## α-quartz SiO₂(0001), geminal silanol density 9.7 nm⁻², band of the rock of CH3 bonded to Si (the 3rd highest in wavenumber of 3 such; one mode per cell) at the reacting site after the step O-H* + SiMe3(NMe2) → O-SiMe3* + HNMe2, 1.4 nm² cell
rev-vdW-DF2 results
remark: not checked against measurements; the product may have lower forms
surface-normal component of the infrared intensity per cell: 0.1 km/mol